Calculated properties

Formula	Space group	Theory	V_MLIP (MLIP-relaxed geometry, not DFT-relaxed) [A^3/atom]	ΔE_f with both energy and relaxation from an ML potential instead of DFT [eV/atom]	ΔE_MLIP vs. competing phases (MLIP-relaxed, not DFT-relaxed) [meV/atom]
KH3TeO4	Pna21	a learned potential, on a structure that the potential relaxed and DFT didn't	13.43	-1.303	31